First-principles data

We ran GGA-PBEsol on GeSi3Sn3 [Cm] and found that its formation enthalpy is 0.1 eV atom⁻¹.

We ran PBE+D3(BJ) on 1T-hafnium disulfide and found that its theoretical density is 6.204 g/cm³, its average distance from each atom to its closest neighbor is 2.541 angstrom, its lattice parameter along the a axis is 3.606 angstrom, its c is 5.767 angstrom and its average Hf-site bond length (6 nearest neighbors) is 2.541 angstrom. In experiments on HfS2 (P-3m1), the density is 6 g/cm³ (hexagonal) and a = 3.635 Å (CdI2 type).